Co2 In1 Y1 [Pmma] / HSE06 / density of electronic states g(E) within roughly 0.2 eV on either side of the Fermi level 0.275 states/eV per atom / electron spin polarization in an energy window around EF 25.01 % / largest on-site spin moment 2.132 μ_B
(10-10)-oriented NiAs-type AlP surface, 15.5 Å film / PBEsol / E_surf 1.2 J/m²
Cu1 In1 Pd4 [C2/m], neutral Cu vacancy defect (Vac_Cu), 36-atom cell, from the pure elements / HSE06 (remark: doubtful: it includes the strain energy of another functional's geometry) / ΔEf 1.3 eV
Ba1 Ge2 Sn2 [I4/mmm], neutral antisite Ge on the Sn sublattice (Ge_Sn), 25-atom cell / r2SCAN / density of electronic states g(E) within roughly 0.4 eV on either side of the Fermi level 0.365 states/eV per atom
Pd5 Ti2 [P-1], neutral Ti vacancy defect (Vac_Ti), 28-atom cell, Pd-rich / PBEsol / ΔEf 0.9 eV
ordered In0.5Ga0.5P [P4/mmm] / r2SCAN / atomic volume 19 Å³ per atom
triclinic BiTaO4, Fe substituting for Ta (Fe_Ta) (site 2 of 2), 12.5% Fe / AM05+U / total spin magnetic moment of the cell 3 μ_B / largest on-site spin moment 2.745 μ_B
BaCa2Sn [Cmcm] / r²SCAN+SOC / E_f -0.6 eV per atom